DFT results

compound  space group  functional  C44 [GPa]  ν_VRH
rhombohedral As₂Sb₂Te₃  R3̄m  rVV10  30.77  0.265